At the PBEsol + transition-state theory with r²SCAN vibrations level, VSi2 [P6222] (stoichiometric crystal) (remark: the same calculation in r2SCAN missed its lab check on diffusion in compounds; leaves out a mechanism that could be faster; a lower path may exist) shows a diffusion activation energy Q of V in the c direction at 300 °C (net atomic transport, not tracer) of 6.91 eV, a log10 D_V (cm²/s) at 100 °C, ∥ c, net transport, not tracer of -91.4, a log10 D_V (cm²/s) at 300 °C, ∥ c, net transport, not tracer of -58.8 and a log10 D_V (cm²/s) at 400 °C, ∥ c, net transport, not tracer of -49.8.